V3Tc2Al (space group #65) by r2SCAN meta-GGA → crystal density 7.54 g/cc, decomposition energy (negative if stable) 85 meV/atom, energy of cohesion 5.38 eV atom⁻¹, N(EF) 0.84 per eV per atom
CrPaO5 (space group #14) by r2SCAN meta-GGA → crystal density 6.38 g/cc, decomposition energy (negative if stable) -7 meV/atom, energy of cohesion 6.30 eV atom⁻¹
Cs5BiTaO3 (space group Cmc21), no spin by r²SCAN+rVV10 → crystal density 4.57 g/cc, energy of cohesion 3.94 eV atom⁻¹, N(EF) 0.14 per eV per atom
LuBiO2 (space group R-3m) by DFT (PBEsol) → crystal density 10.00 g/cc, decomposition energy (negative if stable) 93 meV/atom, N(EF) 0.13 per eV per atom
NH4CsAg2Cd2I8 (space group #16) by r²SCAN+rVV10 → crystal density 4.70 g/cc, decomposition energy (negative if stable) 8 meV/atom, energy of cohesion 2.63 eV atom⁻¹
Zr4Ti7SbO24 (space group P1) by r2SCAN meta-GGA → crystal density 5.15 g/cc, decomposition energy (negative if stable) 27 meV/atom, energy of cohesion 6.79 eV atom⁻¹
TlIn2Ga2O6(AsO4) (space group #2) by r²SCAN+rVV10 → crystal density 6.57 g/cc, decomposition energy (negative if stable) 68 meV/atom, energy of cohesion 4.49 eV atom⁻¹
Zr8O8TeSe3S4 (space group #99) by r²SCAN+rVV10 → crystal density 5.92 g/cc, decomposition energy (negative if stable) 14 meV/atom, energy of cohesion 6.62 eV atom⁻¹
Sc5Te4Se4 (space group #10) by r²SCAN+rVV10 → crystal density 4.90 g/cc, decomposition energy (negative if stable) 108 meV/atom, energy of cohesion 4.77 eV atom⁻¹, N(EF) 0.32 per eV per atom
BiTi6S13Cl (space group #146) by HSE06+D3 → crystal density 3.51 g/cc, decomposition energy (negative if stable) 114 meV/atom
CsMo20Sb8P16 (space group P-6m2) by r²SCAN+rVV10 → crystal density 6.82 g/cc, decomposition energy (negative if stable) 39 meV/atom, energy of cohesion 4.95 eV atom⁻¹, N(EF) 0.53 per eV per atom
Ga3AlO6 (space group P-1) by r2SCAN meta-GGA → crystal density 5.42 g/cc, decomposition energy (negative if stable) 3 meV/atom, energy of cohesion 5.30 eV atom⁻¹
CdCN2 (space group R-3m) by r2SCAN meta-GGA → crystal density 4.79 g/cc, decomposition energy (negative if stable) -13 meV/atom, energy of cohesion 4.59 eV atom⁻¹
WSiP3 (space group #160) by r2SCAN meta-GGA → crystal density 5.53 g/cc, decomposition energy (negative if stable) 4 meV/atom, energy of cohesion 4.90 eV atom⁻¹
Sr10Ni5O19 (space group Immm) by r2SCAN meta-GGA → crystal density 5.52 g/cc, decomposition energy (negative if stable) 29 meV/atom, energy of cohesion 5.05 eV atom⁻¹, N(EF) 0.22 per eV per atom
In3AlO6 (space group #148) by r2SCAN meta-GGA → crystal density 6.56 g/cc, decomposition energy (negative if stable) 25 meV/atom, energy of cohesion 4.97 eV atom⁻¹
Pd2GeSi (space group #26) by r2SCAN meta-GGA → crystal density 8.42 g/cc, decomposition energy (negative if stable) 59 meV/atom, energy of cohesion 4.63 eV atom⁻¹, N(EF) 0.25 per eV per atom
KSi2P3 (space group #15) by r2SCAN meta-GGA → crystal density 2.30 g/cc, decomposition energy (negative if stable) -81 meV/atom, energy of cohesion 3.84 eV atom⁻¹
BaAc4NiS4 (space group #59) by r2SCAN meta-GGA → crystal density 7.11 g/cc, decomposition energy (negative if stable) 34 meV/atom, energy of cohesion 5.14 eV atom⁻¹, N(EF) 0.51 per eV per atom
CsTa8Si2Te8 (space group #89) by r2SCAN meta-GGA → crystal density 8.18 g/cc, decomposition energy (negative if stable) -20 meV/atom, energy of cohesion 5.51 eV atom⁻¹, N(EF) 0.13 per eV per atom
In2(CN2)3 (space group #193) by r²SCAN+rVV10 → crystal density 3.88 g/cc, energy of cohesion 5.20 eV atom⁻¹
Ti2CN (space group #141) by r2SCAN meta-GGA → crystal density 5.16 g/cc, decomposition energy (negative if stable) -7 meV/atom, energy of cohesion 6.95 eV atom⁻¹, N(EF) 0.31 per eV per atom
Ba4Te3 (space group #166) by r²SCAN+rVV10 → crystal density 4.59 g/cc, energy of cohesion 4.11 eV atom⁻¹, N(EF) 0.536 per eV per atom
AlSi3C3N (space group #156) by r2SCAN meta-GGA → crystal density 3.23 g/cc, decomposition energy (negative if stable) 30 meV/atom, energy of cohesion 6.25 eV atom⁻¹
GdW17S36 (space group #187) by r²SCAN+rVV10 → crystal density 7.40 g/cc, decomposition energy (negative if stable) 81 meV/atom, energy of cohesion 5.67 eV atom⁻¹, N(EF) 0.12 per eV per atom
Ca6SnO8 (space group #225) by r2SCAN meta-GGA → crystal density 3.75 g/cc, decomposition energy (negative if stable) 14 meV/atom, energy of cohesion 5.54 eV atom⁻¹
BaPd (space group #225) by r²SCAN+rVV10 → crystal density 6.25 g/cc, energy of cohesion 3.76 eV atom⁻¹, N(EF) 0.026 per eV per atom
Mg2Pt4As (space group #123) by r2SCAN meta-GGA → crystal density 13.25 g/cc, decomposition energy (negative if stable) 118 meV/atom, energy of cohesion 4.75 eV atom⁻¹, N(EF) 0.23 per eV per atom
Be2GeSiN4 (space group I-4) by r2SCAN meta-GGA → crystal density 4.15 g/cc, decomposition energy (negative if stable) 7 meV/atom, energy of cohesion 5.49 eV atom⁻¹
CrTi23O48 (space group #8) by r²SCAN+U → crystal density 3.72 g/cc, decomposition energy (negative if stable) 17 meV/atom
NaY11Zr3TcO24 (space group #1) by r2SCAN meta-GGA → crystal density 5.04 g/cc, decomposition energy (negative if stable) 119 meV/atom, energy of cohesion 6.99 eV atom⁻¹
AgIn5Se8 (space group #51) by r²SCAN+rVV10 → crystal density 5.95 g/cc, decomposition energy (negative if stable) -11 meV/atom, energy of cohesion 3.35 eV atom⁻¹